First-principles data

Compound	System	Theory	Remark	Reaction energy for separately adsorbed reactants and products [eV]
CH3OH* → CH3O* + H* on acac-precovered Ru(10-15) (1.8 acac/nm²)	1.69 nm² cell, acac: acetylacetonate	RPBE//rev-vdW-DF2	not checked against measurements	-0.51
ligand loss from Rh(acac)(CH3C(O)CHC(CH2)O)* to give Rh(acac)* and CH3C(O)CHC(CH2)O* on Rh(100)	acac: acetylacetonate	r²SCAN+rVV10//rev-vdW-DF2	this method puts whole depositions too far uphill	-0.29